At the vdW-DF2 level, InGa2BAs4 [Cm] (remark: doubtful: it includes the strain energy of another functional's geometry) shows an E_form of 0.02 eV atom⁻¹. At the DFT (PBEsol) level, MgCu2Sn [Fm-3m] shows an E_form of -0.06 eV atom⁻¹. According to DFT (PBEsol), Y2Zr2ZnCd3 [I4mm] has an E_form of -0.22 eV atom⁻¹. According to DFT (PBEsol), MnPSe [Pmn21] has an E_form of -0.51 eV atom⁻¹. At the r2SCAN+D3(BJ) level, Cs2SnCl3I [I4mm] (remark: doubtful: it includes the strain energy of another functional's geometry) shows an E_form of -1.78 eV atom⁻¹. At the DFT (PBEsol) level, LaMn2AlGaC [P4mm] shows an E_form of -0.36 eV atom⁻¹. According to HSE06 hybrid DFT, AgYS2 [I41/amd] (remark: doubtful: it includes the strain energy of another functional's geometry) has an E_form of -1.51 eV atom⁻¹. According to HSE06 hybrid DFT, RuCu3Ni2 [P3m1] (remark: doubtful) has an E_form of 0.10 eV atom⁻¹. According to MACE-MPA-0 (machine-learned potential), CsTlLi2Sn2S4 [Cm] has an E_form of -0.81 eV atom⁻¹. According to DFT (PBEsol), Zr2InN [R3m] has an E_form of -1.20 eV atom⁻¹. At the BEEF-vdW level, MgRhCuSn [F-43m] shows an E_form of -0.32 eV atom⁻¹. At the HSE06+D3(BJ) level, Hf2TiSe6 [P-3m1] shows an E_form of -1.43 eV atom⁻¹. According to DFT-LDA, Ba4AsSe2I [P2/m] (remark: doubtful: it includes the strain energy of another functional's geometry) has an E_form of -1.78 eV atom⁻¹. At the DFT-LDA level, Hf2Zr2CN3 [Pmmm] (remark: doubtful: it includes the strain energy of another functional's geometry) shows an E_form of -1.94 eV atom⁻¹. According to LAK, AgCuZnTiSe4 [I-4] (remark: doubtful: it includes the strain energy of another functional's geometry) has an E_form of -0.72 eV atom⁻¹. According to r2SCAN+SOC, Ga3BN3As [P3m1] has an E_form of -0.18 eV atom⁻¹.